Simulation summary

crystal, space group, case, theory, remark, total magnetic moment per cell [Bohr magnetons], largest atomic spin magnetic moment [Bohr magnetons]
ordered AlP0.25As0.375Sb0.375, "Cm, #8", "neutral vacancy on the As sublattice (site 2 of 3), 32-atom cell", AM05, doubtful, 0.112, 0.013
BaNiO3, "P63mc, #186", "Na dopant on a Ni site, 1 in 6", PBEsol, -, 3, 0.364